Calculated properties

crystal	symmetry	method	result
monoclinic AsPt2SnSr	P2_1/m	rMS-RPBEl	formation energy from the elements -0.80 eV per atom
orthorhombic NTiZr2	Immm	HSE06 hybrid DFT	mean density of states in a window of roughly ±0.4 eV centred on EF 0.451 states/eV per atom